First-principles data

Calculations on In2GaSeS3 [P3m1, No. 156] (+3% strain applied along the [11-20] axis) with rev-vdW-DF2 yield an electronic density of states near the Fermi level (within about 0.2 eV) of 0.427 states/eV per atom, an energy relative to the unstrained structure of 1.431 meV/atom and a uniaxial stress (+ tensile, − compressive) of 0.830 GPa. Calculations on Sn3GeSe4 [Imma] with r2SCAN (remark: doubtful: the cells may differ in a second way, such as a distortion that only some of them made, so their differences needn't come from the stated change) yield an energy relative to the P4/mmm ordering of -13.12 meV/atom. Calculations on Cd2ZnSeTe2 [Imm2, No. 44] ((100) biaxial strain, ε = +2%) with SevenNet-0 (machine-learned potential) yield an energy relative to the unstrained structure of 4.637 meV/atom and a ⟨σ_∥⟩ (tension positive) of 1.165 GPa. Calculations on ZrS2 [P-3m1] (-2.25% biaxial strain in the (0001) plane) with PBE+D3(BJ) yield a volume per atom of 21.0 Å^3/atom. With WC, we obtain for Sc2InN3 [I4/mmm, No. 139] ((001) biaxial strain, ε = -1.5%) a volume per atom of 11.5 Å^3/atom. Calculations on WMoSe4 [P-6m2] (-1.5% uniaxial strain along [0001]) with LDA yield an energy relative to the unstrained structure of 1.036 meV/atom and a uniaxial stress (+ tensile, − compressive) of -0.930 GPa. With PBE, we obtain for YCo6Ga6 [Immm, No. 71] a volume per atom of 13.7 Å^3/atom. With r2SCAN, we obtain for ErNbC2 [R-3m, No. 166] a DOS at the Fermi level of 1.433 states/eV per atom, a Fermi-surface average of v_F of 1.035 10⁵ m/s, a spin polarization near the Fermi level of -90.29 % and a maximum atom-resolved spin moment of 2.949 μ_B. Calculations on InGaO3 II with PBEsol yield a calculated electronic band gap of 1.52 eV. Experiment gives InGaO3 (β-Ga2O3 type, C2/m) a band gap of 3.3 eV (approximate). With PET-OMAD-S (machine-learned potential), we obtain for ScAl2B5As8 [Cm, No. 8] a G_H of 43.11 GPa, an E_VRH of 109.6 GPa, a polycrystalline Poisson's ratio ν (Hill average) of 0.271, a speed of sound (longitudinal, polycrystalline) of 5.430 km/s, a v_t (polycrystal) of 3.043 km/s and a Debye temperature derived from elastic moduli of 393.9 K. Calculations on Sn4Hf3GeN8 [Pm] (+1% biaxial strain in the (100) plane, other dimensions held) with PBE yield an average electron effective mass of 0.50 m0. Calculations on PbZnS2 [R3m, No. 160] with LDA yield an average electron effective mass of 0.45 m0. Calculations on MoTiC2 [P-3m1] with PBEsol yield a formation enthalpy of -0.23 eV per atom. Calculations on NbSe2Br2 [C2/m, No. 12] ((001) biaxial strain, ε = +1.2%) with PBE+D3(BJ) yield a d_max from Br to its first coordination shell of 2.773 Å and a perpendicular strain ε_⊥ along the (001) normal of -0.650 %. With PBE+D3(BJ), we obtain for SnSSe [P63mc] a mass density of 5.559 g/cm3, an average nearest-neighbor distance ⟨d_NN⟩ of 2.709 Å, a unit-cell edge length a of 3.719 Å, a c of 11.46 Å and a mean bond length between the Sn site and its 6 nearest neighbours of 2.723 Å. With rev-vdW-DF2, we obtain for 1T-TiS2 [P-3m1] (+1% biaxial strain in the (0001) plane) an energy relative to the unstrained structure of 1.501 meV/atom and a ⟨σ_∥⟩ (tension positive) of 1.450 GPa. With GFN1-xTB (tight binding), we obtain for GaB5N4P2 [Cm, No. 8] (at p = 1 GPa) a volume per atom of 12.0 Å^3/atom. Calculations on a free-standing 2D crystal of ordered InSe0.5S0.5 with RPBE yield a formation enthalpy of -0.51 eV per atom. With PET-OMat-S (machine-learned potential), we obtain for Nb3Si [Pm-3n] (on the lattice of Mo3Si) a G_H of 120.5 GPa, an E_VRH of 321.4 GPa, an elastic stiffness constant C11 of 512.5 GPa, an elastic stiffness constant C12 of 225.9 GPa, an elastic stiffness constant C44 of 107.4 GPa and a polycrystalline Poisson's ratio ν (Hill average) of 0.333. With SevenNet-l3i5 (machine-learned potential), we obtain for TiTa2Nb2N5 [C2/m, No. 12] ((001) biaxial strain, ε = +1%) a volume per atom of 10.8 Å^3/atom. Calculations on CsB2C6 [Amm2, No. 38] (+1.6% strain applied along the [010] axis) with PET-OMat-S (machine-learned potential) yield a volume per atom of 16.0 Å^3/atom. Calculations on VMoN2 [P4/mmm] with AM05 yield an electronic density of states near the Fermi level (within about 0.2 eV) of 0.813 states/eV per atom and a Fermi-surface average of v_F of 3.970 10⁵ m/s. Calculations on KLaHfNbO6 [F-43m, No. 216] (at p = 2.5 GPa) with optB88-vdW yield a volume per atom of 13.3 Å^3/atom. Calculations on a free-standing 2D crystal of ordered W0.5Mo0.5O3 (biaxial strain ε_∥ = +2.4%) with PET-OMat-S (machine-learned potential) yield an energy relative to the unstrained structure of 14.47 meV/atom and an average in-plane stress (tensile positive) of 4.963 N/m.